Simulation summary

(010)-oriented La₂AlSi surface (Amm2), 6.7 Å thick layer
functional: LDA
WF: 3.3 eV

Ta₃Nb₅As₃P₅ (Cm), neutral phosphorus antisite on the arsenic site (PAs) (site 2 of 3), supercell of 32 atoms
functional: r²SCAN
mean radial displacement of the defect's first coordination shell (positive outward): -0.046 Å
largest displacement magnitude among host-lattice atoms: 0.049 Å